Simulation summary

[r²SCAN ΔSCF on r²SCAN+rVV10 geometries] GaN(10-10) with one NH2 on each surface Ga atom and one H on each surface N atom, N atom (in H3N2; bonded to H and N, and to Ga of the surface; accepting an H bond from N) of the adsorbed product of the step NH2* + N2H4 → NHNH2* + NH3, coverage 1.01 per nm² (remark: not checked against measurements; the product may have lower forms): N 1s BE shift (reference: N attached to N and 2 H in N2H4 vapor) = -3.18 eV, initial-state contribution to the N 1s core-level shift relative to N bonded to 2 H and N in gas-phase N2H4 = -0.55 eV, N 1s BE shift due to final-state effects (ref. N bound to 2 H and N in N2H4 vapour) = -2.63 eV